Calculated properties

HSE predicts that a complex of silicon at the aluminum position and an aluminum vacancy in alpha-aluminum(III) oxide in R-3c (remark: Si_Al–v_Al(+3) can rearrange into a lower defect; the host may rearrange around Si_Al–v_Al(+3); Si_Al–v_Al can rearrange into a lower defect; v_Al(+2) can rearrange into a lower defect; the host may rearrange around v_Al(+2); v_Al can rearrange into a lower defect) has a binding energy (positive if they attract) (Si_Al(+1) + v_Al(+2) → Si_Al–v_Al(+3)) of -0.41 eV.
r²SCAN gives a complex of aluminum at the hafnium position and fluorine at the oxygen position in monoclinic hafnium(IV) oxide in P2_1/c a binding energy (positive if they attract) (Al_Hf(0) + F_O(+1) → Al_Hf–F_O(+1)) of 0.21 eV and a binding energy (positive if they attract) (Al_Hf(-1) + F_O(+1) → Al_Hf–F_O(0)) of 0.63 eV.
r²SCAN predicts that a complex of gallium at the hafnium position and gallium at the hafnium position in HfZrO4 (hafnium zirconate) in Pc (an ordered alloy) (remark: some electrons of Ga_Hf–Ga_Hf(-4) may be the host's own; some electrons of Ga_Hf(-3) may be the host's own; the host may rearrange around Ga_Hf(-3)) has a binding energy (positive if they attract) (Ga_Hf(-3) + Ga_Hf(-1) → Ga_Hf–Ga_Hf(-4)) of 0.11 eV.
PBE0 predicts that a complex of tin at the indium position and an interstitial fluorine atom in cubic diindium trioxide (remark: Sn_In–F_i(+1) is lower with its parts further apart; F_i can rearrange into a lower defect) has a binding energy (positive if they attract) (Sn_In(+1) + F_i(0) → Sn_In–F_i(+1)) of -0.13 eV.
HSE gives a complex of carbon at the oxygen position and carbon at the oxygen position in baddeleyite (zirconium(IV) oxide) (remark: a level of C_O–C_O may be missing) a binding energy (positive if they attract) (Fermi level at mid-gap) of 4.47 eV, a binding energy (positive if they attract) (Fermi level at the conduction band's bottom) of -0.90 eV and a binding energy (positive if they attract) (between neutral defects) of 4.79 eV.
HSE predicts that C on Si's site next to interstitial F in 4H-SiC in P63mc (remark: the host may rearrange around C_Si–F_i(0); C_Si–F_i can rearrange into a lower defect) has a binding energy (positive if they attract) (between neutral defects) of 1.22 eV.
HSE gives a complex of magnesium at the silicon position and an interstitial oxygen atom in beta-trisilicon tetranitride (remark: the host may rearrange around Mg_Si–O_i(-4); Mg_Si–O_i(-4) may not be converged; Mg_Si–O_i can rearrange into a lower defect; the host may rearrange around O_i(-2)) a binding energy (positive if they attract) (Mg_Si(-2) + O_i(-2) → Mg_Si–O_i(-4)) of -1.33 eV.
HSE gives a complex of cadmium at the gallium position and lithium at the gallium position in wurtzite gallium mononitride (remark: the host may rearrange around Cd_Ga–Li_Ga(0)) a binding energy (positive if they attract) (Cd_Ga(0) + Li_Ga(0) → Cd_Ga–Li_Ga(0)) of 1.05 eV.